First-principles data

Task: estimate the HSE06 on r2SCAN+rVV10 geometries result for a free-standing (011) film of 8 cation layers cut from polar orthorhombic (Pca21) ZrO2 (polar axis c, with 1 × (Cl⁻ added on the positive face and H⁺ added on the negative face) per 38 Å² cell) (remark: not checked against measurements; sensitive to the arrangement of H; the k-mesh can miss a band edge).
Answer: ionization energy at the positive polar face 9.07 eV, IP on the negative side of the polarization 6.28 eV, Eea (positively polarised face) 4.36 eV, depth of the conduction band minimum below the vacuum level of the negative polar face 1.57 eV and calculated energy band gap (counting any surface states) 4.71 eV